Simulation summary

| Formula | Symmetry | Case | Theory | Result | measured |
|---|---|---|---|---|---|
| SnSi2Ge3 | Pmn21 | (100) surface, 4.1 Å film, hydrogen-capped | GGA-PBE | centre-to-centre vertical distance between the film's highest and lowest atoms other than hydrogen 2.426 Å; minimum pair distance r_min (H atoms omitted) 2.353 Å | - |
| trigonal Cd2MgS3(11-20) surface | P3m1, trigonal | thickness t = 4.1 Å | TPSS | electron affinity χ 3.46 eV | - |
| face-centered cubic Pt | - | - | GGA-PBEsol | bulk modulus K 288 GPa | bulk modulus 278 GPa (compressibility) |
| Al6P2As3Sb | Cm | - | SCAN | hole effective mass (harmonic mean over directions) 0.318 m_0 | - |